Calculated properties

When the Cu Σ9(114) grain boundary (structure 2) is calculated with r2SCAN (CP2K, on a learned potential's structure), the specific resistance γ_R is 0.1055 fΩ m².

We ran LDA (SIESTA, on a learned potential's structure, single-ζ) on a Σ7(123) grain boundary in Mo with S for its tight atom and found that its specific resistance γ_R is 1.124 fΩ m².

When the Ru(10-11) GB with S_i at site 1 and S_Ru at the small-volume site is calculated with r2SCAN (our DFT code, on a learned potential's structure), the specific resistance γ_R is 1.331 fΩ m².

When the Ru (10-12) grain boundary is calculated with LDA (SIESTA, unrelaxed, minimal basis), the specific resistance γ_R is 0.3622 fΩ m².

When Cu Σ3(110) twist GB + S_Cu (large-volume site) is calculated with LDA (CP2K, unrelaxed, minimal basis), the specific resistance γ_R is 0.5438 fΩ m².

When a Σ19(116) Ir grain boundary in its second form containing a compressed-site monovacancy is calculated with LDA (CP2K, on a learned potential's structure), the specific resistance γ_R is 0.4511 fΩ m².

We ran r2SCAN (CP2K, on a learned potential's structure) on a Σ5(210) grain boundary in Cu with C in hole 1 and found that its specific resistance γ_R is 0.6278 fΩ m².

We ran LDA (SIESTA, unrelaxed, minimal basis) on a Σ = 11 (113) CSL boundary in rhodium with one B atom in each of voids 1 and 2 and found that its specific resistance γ_R is 0.3978 fΩ m².

When a (11-21) GB in Ru with O and S interstitials at sites 1 and 2 respectively is calculated with r2SCAN (CP2K, on a learned potential's structure), the specific resistance γ_R is 1.149 fΩ m².

When a (11-22) grain boundary in Ru with interstitial C at site 2 is calculated with r2SCAN (our DFT code, on a learned potential's structure), the specific resistance γ_R is 0.5893 fΩ m².

When a Σ19(331) iridium grain boundary containing an interstitial phosphorus impurity at site 1 is calculated with LDA (SIESTA, unrelaxed, basis: double-ζ polarised), the specific resistance γ_R is 0.7194 fΩ m².

When an Ir Σ13(134) GB with Cl substituted for Ir at the open site is calculated with LDA (CP2K, on a learned potential's structure), the specific resistance γ_R is 0.8293 fΩ m².

When Ir Σ3(112) with O_i at GB site 1 is calculated with LDA (SIESTA, unrelaxed, minimal basis), the specific resistance γ_R is 0.287 fΩ m².

When a Σ11(113) coincidence-site-lattice boundary in copper hosting oxygen in interstitial cavity 1 (cell size ×3) is calculated with r2SCAN (CP2K, on a learned potential's structure), the specific resistance γ_R is 0.376 fΩ m².

When W Σ3(111) with H_i at GB site 1 is calculated with r2SCAN (CP2K, on a learned potential's structure), the specific resistance γ_R is 1.415 fΩ m².

When a (10-12) grain boundary in Ru with interstitial O at site 1 is calculated with LDA (SIESTA, unrelaxed, basis: double-ζ polarised, transmission mesh ang: 130), the specific resistance γ_R is 0.7059 fΩ m².

When a Σ5(210) grain boundary in Ir with S in hole 1 is calculated with LDA (SIESTA, on a learned potential's structure, single-ζ), the specific resistance γ_R is 0.8329 fΩ m².

When a (10-11) grain boundary in Ru with F in hole 3 is calculated with LDA (CP2K, on a learned potential's structure), the specific resistance γ_R is 0.8795 fΩ m².

When the molybdenum Σ = 3 (112) boundary with one compressed-site vacancy per 2-fold supercell is calculated with r2SCAN (CP2K, on a learned potential's structure), the specific resistance γ_R is 0.848 fΩ m².

We ran r2SCAN (CP2K, on a learned potential's structure) on the Si-doped Cu Σ5(210) GB (interstitial site 1) and found that its specific resistance γ_R is 0.5766 fΩ m².

When the Rh Σ3(111) grain boundary with S substituted at both the loose and tight sites (2× supercell) is calculated with LDA (CP2K, unrelaxed, minimal basis), the specific resistance γ_R is 0.4683 fΩ m².

When the Ru(10-15) GB with C_i at site 2, C_Ru at the large-volume site and S_Ru at the small-volume site is calculated with LDA (SIESTA, unrelaxed, minimal basis), the specific resistance γ_R is 0.5896 fΩ m².

When the silicon-substituted Σ5(310) grain boundary in tungsten (roomy site) is calculated with LDA (CP2K, on a learned potential's structure), the specific resistance γ_R is 2.069 fΩ m².

When Cu Σ13(320) GB + C_i (site 1) + O_i (site 3) + C_Cu (loose site) is calculated with r2SCAN (our DFT code, on a learned potential's structure), the specific resistance γ_R is 1.712 fΩ m².

When the Rh Σ11(113) grain boundary is calculated with r2SCAN (our DFT code, on a learned potential's structure), the specific resistance γ_R is 0.2037 fΩ m².

When a Σ17(410) grain boundary in W with O in hole 1 is calculated with r2SCAN (our DFT code, on a learned potential's structure), the specific resistance γ_R is 1.383 fΩ m².

We ran r2SCAN (our DFT code, on a learned potential's structure) on a Σ13(320) grain boundary in W with B in hole 1 and found that its specific resistance γ_R is 1.271 fΩ m².